DFT results

| formula | symmetry | theory | result |
|---|---|---|---|
| InLa$_3$C$_{24}$ | P$\bar{6}$m2, hexagonal | r2SCAN+rVV10 | density 4.14 g/cm³; energy above competing phases 74 meV/atom; cohesive energy 7.22 eV/atom; states at Fermi level 0.26 per eV per atom |
| ordered In$_{0.2}$Ga$_{0.7}$Al$_{0.1}$As | P1, triclinic | r2SCAN+rVV10 | volume 23.5 Å³ per atom |